## HfZrMoAu (P4/nmm, tetragonal)
DFT (r2SCAN) results
shear modulus: 44.8 GPa
E-modulus: 123 GPa

## BaMnO2 (Imma, orthorhombic), (001) face
DFT (r2SCAN) results
ionization energy: 2.57 eV

## Zr4TaNbN6 (Pm, monoclinic)
the RPA on the bulk modulus (on r²SCAN's orbitals) results
RPA bulk modulus: 288 GPa

## LiWO2 (C2/c, monoclinic)
r²SCAN+U results
magnetization M: 0.00 Bohr magnetons per atom

## CsNdTe4 (P4/nbm), (111) surface
r²SCAN+rVV10 results
remark: perhaps lowered by a distortion
E_surf: 0.43 J/m^2

## Mo2CrNi3Si3 (Pnma, orthorhombic)
DFT (r2SCAN) results
magnetization M: 0.00 Bohr magnetons per atom

## Zn2Fe3In6VO18 (P-62m, hexagonal)
r²SCAN+U results
magnetization M: 0.00 Bohr magnetons per atom

## Fe2VO5 (P-1, triclinic)
r²SCAN+U results
maximum local magnetic moment: 3.97 μB
μ_0M_s: 0.00 T
min(E_non-FM) − E_FM: -76 meV per magnetic atom

## YCo3Ti2N4 (P2/m, monoclinic)
DFT (r2SCAN) results
remark: the magnetic order is undecided
maximum local magnetic moment: 2.01 μB
μ_0M_s: 0.61 T
magnitude of the spin polarization at the Fermi level: 55 %
min(E_non-FM) − E_FM: 0.0 meV per magnetic atom

## CaZrWN4 (Pnma)
DFT (r2SCAN) results
magnetization M: 0.00 Bohr magnetons per atom

## MgAuScSiS4 (C2/m, monoclinic)
r²SCAN+rVV10 results
atomic volume: 24.2 Å³/atom

## KNaTiF6 (P4/nmm, tetragonal)
r²SCAN+rVV10 results
atomic volume: 15.5 Å³/atom